Calculated properties

| crystal | symmetry | method | result | experiment |
|---|---|---|---|---|
| rhombohedral CaZrN₂ | No. 166 | HSE06 | unit-cell parameter a 3.300 Å; cell length c 16.77 Å; density 5.019 g/cm³; nearest-neighbor distance averaged over all atoms 2.308 Å; average distance from Ca to its 6 nearest neighbors 2.488 Å | - |
| Ag2HgGeS2Te2 | C2 | PBEsol | unit-cell parameter a 13.16 Å; unit-cell edge length b 5.923 Å; cell length c 5.958 Å; density 6.392 g/cm³; nearest-neighbor distance averaged over all atoms 2.450 Å; β angle of the conventional unit cell 115.2 degrees | - |
| orthorhombic DySBr | No. 59 | rVV10 | unit-cell parameter a 4.100 Å; unit-cell edge length b 5.420 Å; cell length c 7.896 Å; density 5.195 g/cm³; nearest-neighbor distance averaged over all atoms 2.777 Å | density 5.24 g/cm³ (FeOCl type, X-ray density) |
| rhombohedral AlB₃As₄ | No. 160 | r²SCAN | unit-cell parameter a 3.525 Å; cell length c 35.33 Å; density 4.707 g/cm³; nearest-neighbor distance averaged over all atoms 2.111 Å; distance from boron to the closest atom in its first coordination shell 2.072 Å; longest B–neighbour distance in the first coordination sphere 2.145 Å | - |